DFT results

According to optB88-vdW//rev-vdW-DF2, the reaction RuCp2* → Ru(Cp)* + (Cp)* on Ru(0001) precovered with 10.1 O per nm² (supercell area of 1.59 nm²) (remark: the same calculation in rev-vdW-DF2 missed its lab check on clean surfaces' barriers; includes a transfer of charge that depends on the cell, and is probably overstated; DFT didn't follow the whole path) has a forward barrier E_a,fwd, referenced to the adsorbed reactant of 1.81 eV.
At the DFT (r2SCAN) level, O replacing N in the TiN(001) / a-ZrO2 / TiN(001) stack with 5.2 O atoms per nm² in excess (electrode surface layer at interface 1, local coordination 5×Ti, areal concentration 8.6×10¹³ cm⁻²) (remark: one site in one model) shows a nearest-neighbour distance of the O atom (O–Ti) of 2 Å and a Bader partial charge of O of -1.34 e.
At the ωB97X-D3(BJ) level, gaseous YI2(OH) (name: hydroxodiiodoyttrium) shows a ZPVE of 0.376 eV, an ω_min (harmonic) of 42 cm^-1 and a maximum harmonic vibrational wavenumber of 3990 cm^-1.
According to r2SCAN+rVV10//rev-vdW-DF2, WO2Br2(a) → WOBr2(a) + O(a) on the W(110) facet (remark: the same calculation in rev-vdW-DF2 missed its lab check; the barrier may be far too high, as the path may not begin at the reactant's lowest pose; no saddle, as the path falls straight to the products; further bonds break past the saddle) has a peak energy of the proposed reaction pathway with respect to the gaseous reactant of -4.83 eV.
At the harmonic transition-state theory on r2SCAN+rVV10//rev-vdW-DF2 level, the reaction CH2CH* → CH2C* + H* on Rh(211) (remark: the same calculation in rev-vdW-DF2 missed its lab check on barriers; the slab's lower magnetic state isn't used) shows a 200 °C forward rate constant, log10(k/s⁻¹) of 12.6, a 300 °C forward rate constant, log10(k/s⁻¹) of 12.7, a 400 °C forward rate constant, log10(k/s⁻¹) of 12.8 and a log10 of the site-normalized backward rate constant in s⁻¹ at unit coverages, 300 °C of 6.4.
According to r2SCAN+rVV10, single-layer CuInP2S6 with the CuInP2S6 structure (at -2% biaxial strain, uniform polarization reversal at fixed lattice, at the transition state) (remark: not checked against measurements) has a Cu-S distance (Cu with 6 neighbors) of 2.55 Å and a In-S distance (In with 6 neighbors) of 2.64 Å.
At the hybrid DFT (HSE06) level, a substitutional Al impurity at the Si site adjacent to a substitutional C impurity at the N site in beta-Si3N4 (charge +1, spin 1/2, on the N site with 3 Si at a mean 1.73 Å, about C1 symmetry, nucleus: Si with 4 N at 1.70 to 1.90 Å, 2.72 Å from the atom with the most spin) (remark: the isotropic part lacks core polarization) shows a ²⁹Si A-tensor principal component of least magnitude of -13.1 MHz, a ²⁹Si A-tensor principal component of second-largest magnitude of -13.3 MHz and a ²⁹Si principal hyperfine coupling constant of largest magnitude of -19.0 MHz.
At the DFT (r2SCAN) level, wurtzite Al0.67Sc0.33N with Ga on 16.7% of the cation sites ((0001) film at 0% biaxial strain, one quasi-random Al24Sc16Ga8N48 cell) (remark: not checked against measurements) shows a static dielectric constant in the c-plane, strain-clamped of 9.78 and an ε_zz (static, z ∥ c) at constant strain of 13.03.